Simulation summary

r²SCAN+rVV10 gives WTa2Te6 (space group C2/m) a density of states at the Fermi energy of 0.24 per eV per atom.
HSE06 predicts that AuCa2As (space group Amm2) has a computed E_gap of 0.00 eV.
r2SCAN gives Cr2N (space group I41/amd) a reflectivity at 450 nm of 42 %, a reflectivity at 550 nm of 45 %, a reflectivity at 633 nm of 44 % and a reflectivity at 650 nm of 45 %.
HSE06 predicts that InAg2AsSe4 (space group P1) has a computed E_gap of 0.74 eV.